Calculated properties

We ran r2SCAN+rVV10 on orthorhombic NaV2HSe2 (Amm2) and found that its crystal density is 4.43 g/cm^3, its energy above the lowest-energy combination of other phases is 13 meV/atom and its atomisation energy per atom is 4.03 eV/atom.
We ran HSE06 on tetragonal TiOsAs (P4/nmm) and found that its calculated energy band gap is 0.00 eV.